Calculated properties

At the PW6B95-D3(BJ)//ωB97X-D3(BJ) level, the gas-phase ligand-exchange reaction TiF4 + Al(C2H5)3 → Ti(C2H5)F3 + Al(C2H5)2F (remark: not checked against measurements) shows a relative enthalpy ΔH of the singlet TS in step 2 of 2 at 298 K (separated reactants as zero) of -61.3 kJ mol⁻¹. According to r²SCAN-D4//ωB97X-D3(BJ), the gas-phase ligand exchange Ru(C2H5)Cp(CO)2 + AlH3 → RuH(C2H5)(CO)2 + AlH2Cp (remark: not checked against measurements) has a relative enthalpy ΔH of the singlet TS in step 1 of 2 at 298 K (separated reactants as zero) of 35.3 kJ mol⁻¹. At the PBE0-D3(BJ)//ωB97X-D3(BJ) level, the gas-phase ligand exchange Ir(acac)(CO)2 + AlH3 → IrH(CO)2 + AlH2(acac) (acac: acetylacetonate) (remark: not checked against measurements; part of the path wasn't followed, so the barrier may be higher) shows a relative enthalpy ΔH of the singlet TS in step 2 of 2 at 298 K (separated reactants as zero) of -132.8 kJ mol⁻¹. At the PBE0-D3(BJ)//ωB97X-D3(BJ) level, the gas-phase proton-transfer reaction Rh(CH2CHCH2)(CO)2 + HI → RhI(CO)2 + CH3CHCH2 (remark: the same calculation in ωB97M-V missed its lab check on activation energies) shows a relative enthalpy ΔH of the singlet TS in step 2 of 2 at 298 K (separated reactants as zero) of 15.0 kJ mol⁻¹. According to PBE0-D3(BJ)//ωB97X-D3(BJ), the oxidative addition reaction RhH(CO)3 + H2 → RhH3(CO)3 in the gas phase (remark: the same calculation in ωB97M-V missed its lab check on activation energies; a lower saddle may exist) has a relative enthalpy ΔH of the singlet TS in step 2 of 2 at 298 K (separated reactants as zero) of 3.0 kJ mol⁻¹. According to r²SCAN-D4//ωB97X-D3(BJ), the gas-phase abstraction RhCl(PF3)2 + H → Rh(PF3)2 + HCl (remark: the same calculation in ωB97M-V missed its lab check on activation energies; the saddle lies below the separated products; part of the path wasn't followed, so the barrier may be higher) has a transition-state enthalpy at 298 K (relative to the separated reactants, doublet path) of -133.9 kJ/mol. According to r²SCAN-D4//ωB97X-D3(BJ), the gas-phase ligand exchange Ir(C2H4)2Cp + AlH3 → IrH(C2H4)2 + AlH2Cp (remark: not checked against measurements; one step's saddle wasn't found in DFT) has a relative enthalpy ΔH of the singlet TS in step 1 of 2 at 298 K (separated reactants as zero) of 17.9 kJ mol⁻¹. According to PW6B95-D3(BJ)//ωB97X-D3(BJ), the gas-phase protolysis Pt(CH3)3Cp + HCl → Pt(CH3)2CpCl + CH4 (remark: the same calculation in ωB97M-V missed its lab check on activation energies) has a relative enthalpy ΔH of the singlet TS in step 1 of 2 at 298 K (separated reactants as zero) of 113.9 kJ mol⁻¹.